Computed values

We ran harmonic transition-state theory on rev-vdW-DF2 on the reaction Ir(Cp)* → Ir* + (Cp)* on Ir(211) (remark: this method missed its lab check on barriers; no saddle, and the path may rise further) and found that its log10 k_f(200 °C) in s⁻¹ is 6.9, its log10 k_f(300 °C) in s⁻¹ is 8.0, its log10 k_f(400 °C) in s⁻¹ is 8.7 and its log10 of the site-normalized backward rate constant in s⁻¹ at unit coverages, 300 °C is 8.0. When a surface Ta atom (bonded to 6 O; 2.8 Å below the surface's top heavy atom; one of 3 alike) of amorphous Ta2O5 with 4.7 OH per nm² is calculated with r2SCAN ΔSCF on r2SCAN+rVV10 geometries (remark: its lab check passed, but had no case like this; one small patch, and a learned potential made the glass; the surface is metastable, as it has a lower form; less sure for a transition metal in a compound), the Ta 4f7/2 core-level shift with respect to the substrate line is -0.19 eV, the initial-state part of BE(Ta 4f7/2) − BE(substrate Ta 4f7/2) is -0.33 eV and the final-state relaxation term in BE(Ta 4f7/2) − BE(substrate Ta 4f7/2) is 0.14 eV. When Pca21-phase HfO2 doped with 6.25% La and 3.12% Si (cation-site basis) and containing 1.56% compensating O vacancies (O-site basis) (fully relaxed (zero stress), one Hf29La2SiO63 SQS realization, single ferroelectric domain, Voigt axes 1 ∥ long lattice vector and 3 ∥ P counted from fluorite) is calculated with HSE06 hybrid DFT (remark: not checked against measurements; a more distorted form of the stress-free polar phase is lower), the piezoelectric modulus e33 is -1.20 C/m², the piezoelectric modulus e31 is -1.77 C/m², the piezoelectric modulus e32 is -1.24 C/m², the piezoelectric modulus e15 is -0.22 C/m² and the piezoelectric modulus e24 is 0.56 C/m². When one Sb atom adsorbed on suspended graphene with an SW(55-77) defect (at the energy maximum along the penetration reaction coordinate) is calculated with r2SCAN+rVV10, the distance from the sheet's mid-plane is 0.13 Å, the net atomic charge of Sb from Bader analysis is 1.67 e, the Sb magnetic moment (Hirshfeld) is 0.36 μB, the net spin magnetization is 1 μB, the minimum Sb–C distance is 2.01 Å and the distortion energy of the sheet is 11.02 eV. When the reaction [C2H2N3]* + Mo(CO)6 → [C2H2N3]Mo(CO)5* + CO at a full inhibitor layer of 1,2,4-triazole (bound by triazole + OH* → C2H2N3* + H2O; 3.4 per nm²) on amorphous SiO2 with 4.1 OH per nm² (1.45 nm² cell) is calculated with ωB97M-V//r2SCAN+rVV10 (remark: not checked against measurements; an unconfirmed saddle; one patch of a glass that a learned potential made; the slab has a lower form), the E_TS − E(separated reactants) is 0.74 eV and the surface reaction barrier starting from the adsorbed state is 1.38 eV. We ran r2SCAN meta-GGA on a free-standing 1.11 nm thick (0001) film of MoP (space group P-6m2) (7 atomic layers, both faces Mo-terminated, with 5.5 F atoms/nm² adsorbed in an ordered layer on the top face, 300 K, current along [1-100]) (remark: not checked against measurements; magnetic here, unlike the bulk, perhaps spuriously; functionals differ widely on its moments) and found that its conductance per unit width in the ballistic limit is 7.33 G₀/nm, its specific ballistic conductance G_b/A is 0.510 ×10¹⁵ S/m², its ballistic conductance per unit area normalised by its bulk value is 0.860, its bulk-normalized conductivity (CRTA, same τ as bulk) is 0.403, its relative contribution of the majority spin channel to the total ballistic conductance is 51 % and its ballistic conductance relative to the clean film along the same crystal direction is 0.883. We ran r2SCAN meta-GGA on a Ga atom (bonded to 4 O; 3.60 Å from the defect) at an O vacancy holding one H (charge +1; as H on metal; the missing O was bonded to 1 In and 2 Ga; nearest metals Ga at 1.7 Å, In at 2.0 Å, Ga at 2.8 Å, Ga at 2.9 Å and Ga at 3.3 Å) in a-InGaZnO (In:Ga:Zn = 2:3:1) (remark: such values missed their lab check; a learned potential made the glass) and found that its quadrupole interaction constant C_Q of the ⁷¹Ga nucleus is 21.6 MHz and its EFG asymmetry parameter η is 0.69. We ran transition-state theory on rev-vdW-DF2//r2SCAN+rVV10 on the reaction Ru(tmm)(CO)3 → Ru(tmm)(CO)2* + CO* (Ru(tmm)(CO)3 = tricarbonyl(trimethylenemethane)ruthenium) at a full inhibitor layer of hexanethiol (bound by HexSH → C6H13S* + ½ H2; 6.1 per nm²), less one molecule per cell, on clean Cu(111) (in-plane cell area 1.48 nm², pressure of the gas 10 Pa) (remark: not checked against measurements; an unconfirmed saddle; the inhibitors move aside, over an unknown barrier; with estimated vibrations) and found that its lg(k/s⁻¹) for the reaction starting from the adsorbed state, 250 °C is -15.6. When the capture of a free electron by vapor-phase MnBr(CO)3 with dissociation to MnBr(CO)2⁻ + CO is calculated with PBE0-D3(BJ)//ωB97X-D3(BJ) (remark: not checked against measurements; the double hybrid and the other functionals disagree; a ground state's spin is unsure), the reaction threshold energy from thermochemistry at 0 K is -1.06 eV. We ran scalar-relativistic MP2 on an isolated pair of neutral Ni atoms (lowest electronic state found, relative to the separate atoms) (remark: not checked against measurements) and found that its pair potential V(r) at r = 1.2 Å is 24.44 eV and its pair potential V(r) at r = 1.8 Å is -2.032 eV. When tetragonal (P4mm) BaTiO3(001) sandwiched between short-circuited Ag(001) electrodes (16 cation planes thick, ending in TiO2 below and BaO above, fcc Ag strained to fit the film, abrupt single-domain model, polarized toward the top interface, reached by spontaneous reversal from the opposite polarity, planes counted from the interface that the polarization points away from) is calculated with r2SCAN+rVV10 (remark: not checked against measurements), the DOS(E_F) of cation plane 7 is 0.059 per eV per cation, the DOS(E_F) of cation plane 8 is 0.00075 per eV per cation, the DOS(E_F) of cation plane 9 is 0.055 per eV per cation, the DOS(E_F) of cation plane 10 is 0.00072 per eV per cation, the DOS(E_F) of cation plane 11 is 0.055 per eV per cation and the DOS(E_F) of cation plane 12 is 0.00075 per eV per cation. When Ru2Zr (space group #194) (r2SCAN-relaxed structure) is calculated with r2SCAN+SOC + Boltzmann transport with a constant relaxation time (remark: the same calculation in r2SCAN missed its lab check on Hall coefficients for a constant mean free path; the mean Hall coefficient's sign depends on the scattering that is assumed), the ordinary low-field Hall coefficient R_H for B ∥ a at 295 K (negative for electrons) is -0.227 ×10⁻¹⁰ m³/C, the low-field ordinary R_H (295 K, H ∥ c) is -4.13 ×10⁻¹⁰ m³/C and the direction-averaged ordinary low-field Hall coefficient R_H at 295 K (negative for electrons) is -1.53 ×10⁻¹⁰ m³/C. We ran ωB97M-V//ωB97X-D3(BJ) on gaseous Mo(NtBu)(NH2)⁻ (triplet, anion of: amido(tert-butylimido)molybdenum) (remark: the singlet is spin-contaminated, so the true gap is probably about twice this) and found that its triplet-to-singlet electronic energy change is 0.41 eV. We ran r2SCAN+rVV10 on one tantalum atom on an unsupported, defect-free monolayer of 1T-TiS2 (adsorption geometry, 48-atom sheet under periodic boundary conditions) and found that its work function on the adatom side of the sheet is 5.15 eV. When gaseous SiMe2(NCO) (name: (isocyanato)dimethylsilicon) is calculated with ωB97M-V without VV10//ωB97X-D3(BJ) (remark: not checked against measurements), the mean electronic polarisability at zero frequency is 11.8 Å3. When the gas-phase dissociative electron attachment e⁻ + SiF2(NMe2) → SiF(NMe2) + F⁻ is calculated with r2SCAN-D4//ωB97X-D3(BJ) (remark: not checked against measurements), the reaction threshold energy from thermochemistry at 0 K is 1.43 eV.